compound; symmetry; case; functional; work function φ [eV]
hexagonal Hf3Nb2Ga3; P63/mcm; (21-30)-oriented surface; DFT (r2SCAN); 4.19
cubic LaAg; Pm-3m; (111)-oriented surface; DFT (LDA); 3.10
WFe2 Laves phase; -; (11-22)-oriented surface; DFT (r2SCAN); 4.42
monoclinic Zr4C3O; C2/m; (101)-oriented surface; DFT (r2SCAN); 2.70